First-principles data

Q: What does HSE06+D3(BJ) give for perovskite SrTaNO2 (space group I4/mcm) (+4.5% biaxial strain in the (100) plane, other dimensions held)?
A: The calculated energy gap is 1.85 eV.
In experiments on unstrained SrTaNO2 (perovskite, I4/mcm), the optical gap is 2.1 eV (powder, 298 K, diffuse reflectance onset).

Q: What does GGA-PBEsol give for SrNi5 (space group P6/mmm)?
A: The ΔHf is 0.01 eV per atom.

Q: What does LDA give for In3P2As (space group P3m1) (P3m1 ordering, 33% unlike pairs)?
A: The calculated energy gap is 0.22 eV.

Task: estimate the GGA-PBE result for PtAu (space group P-6m2).
Answer: atomic volume 16.9 Å³/atom